Computed values

DFT-PBEsol run on LiRuN (P6₃mc), (0001) plane strained biaxially by +2.4%, remaining dimensions unchanged finished: wavenumber of the lowest-lying optical phonon at the Brillouin zone centre (negative if imaginary) = 49.90 cm-1
PBE+rVV10L+U run on BaFeF4 (Cmc21), spins ferromagnetic finished: maximum spin magnetic moment on a single atom = 3.808 Bohr magnetons [measured: BaFeF4 (Cmc21): ordered moment 4.2 μB (for Fe)]
DFT-PBE run on ordered Hf₀.₂₅Zr₀.₇₅O₂ (C2/m) finished: mean atomic volume = 11 Å³/atom
HSE06@PBE run on Sn3PtS8 (R-3m), -0.8% biaxial strain in the (0001) plane finished: computed Eg^dir = 1.829 eV
HSE06@PBE run on 3C-SiC, +2% (001) biaxial strain finished: computed energy gap = 1.9 eV [measured: unstrained SiC (zincblende, F-43m): band gap 2.42 eV (300 K, indirect)]
DFT-r2SCAN run on NaScI4, sheet finished: electron affinity χ = 4.5 eV
DFT-PBE run on SnSiO4 (Pmn21), +1.2% biaxial strain in the (001) plane finished: a = 3.023 Å, unit cell dimension b = 9.298 Å, lattice parameter c = 4.420 Å, density ρ = 5.635 g/cm³, mean NN distance = 1.878 Å, distance from silicon to the closest atom in its first coordination shell = 1.778 Å
DFT-PBEsol run on SiO₂ (P6₄22), under uniaxial strain of -1.5% in the [11̄00] direction finished: computed energy gap = 5.5 eV [measured: unstrained SiO2 (amorphous, fused silica): band gap 9.0 eV (298 K)]
DFT (LDA) run on PtFe (R3̄m) finished: magnetic moment = 1.5 μB/atom [measured: PtFe (L1_0, P4/mmm): saturation moment per atom 1.7 μB (approximate value, magnetometry)]
DFT-PBE run on WVS2Te2, sheet, on the lattice of WMoS2Te2 (remark: doubtful) finished: electron work function = 4.6 eV
DFT-PBEsol run on ordered Zr₀.₂Ti₀.₈N (R3̄m), under uniaxial strain of +2% in the [0001] direction finished: avg. transverse strain εT = -0.555 %
DFT (LDA) run on CrZrCN (P4/mmm), with the lattice vectors of VZrCN finished: computed energy gap = 0.0 eV